Calculated properties

hexagonal diamond silicon (-1% uniaxial strain along [1-100]) was studied in PW91, where its lowest optical phonon frequency at Γ (imaginary shown as negative) equals 102.9 cm⁻¹.
Ti3Ru8Al (#160) was studied in SevenNet-0 (machine-learned potential), where its lowest optical phonon frequency at Γ (imaginary shown as negative) equals -72.99 cm⁻¹.
2H-aluminum nitride (+1.6% biaxial strain in the (10-10) plane, other dimensions held) was studied in PBE+D3(BJ), where its lowest optical phonon frequency at Γ (imaginary shown as negative) equals 234.0 cm⁻¹ and its average ε_∞ equals 4.567. In the lab, unstrained AlN (P63mc) shows an electronic permittivity of 4.6.
Within PET-MAD-S 1.6+D3(BJ) (machine-learned potential), Ca2Mg4PBi3 (Cm) is found to have a lowest optical phonon frequency at Γ (imaginary shown as negative) of 47.08 cm⁻¹.